Formula	Space group	System	Theory	Remark	Result
Ti2Ni9Sb	P4/mmm	Si substituting for Sb, 1 in 4	HSE06	-	DOS within ~0.4 eV of EF 0.252 states/eV per atom
Hf3TiN4	P4/mmm	neutral nitrogen vacancy (V_N) (next to 2 Hf and 4 Ti), simulation box of 32 atoms	HSE06	-	DOS within ~0.4 eV of EF 0.279 states/eV per atom
ScCu4Sn	F-43m	-	PBEsol	-	DOS within ~0.4 eV of EF 0.577 states/eV per atom
CrP2	-	(100)-oriented film, about 7 Å thick, with tungsten in place of the outermost chromium	PBEsol	-	mean nearest-neighbor separation 2.346 Å; thickness excluding van der Waals radii 5.672 Å; minimum distance d_min from a substitution site to any atom in the rest of the slab 2.391 Å
c-BN	-	mercury replacing boron (Hg_B), substitution level 1/27	r2SCAN	-	ΔE_sub 15.26 eV
InGa2Al5As8	Cm	zinc replacing aluminum (Zn_Al) (site 1 of 5), substitution level 1/10	LDA	-	calculated widest DOS gap near the Fermi level EF 0.748 eV; calculated HOMO-LUMO energy gap ΔEHL 0.000 eV
Ti3Pt3GeSi2	Imm2	vanadium replacing titanium (site 1 of 2), substitution level 1/12	r2SCAN	-	net spin magnetic moment per cell 1 Bohr magnetons; highest spin moment of any atom 1.244 Bohr magnetons
(100)-oriented PtAg2 surface	P2/m	13.8 Å thick film	HISS	doubtful: it includes the strain energy of another functional's geometry	surface energy σ 1.00 J m⁻²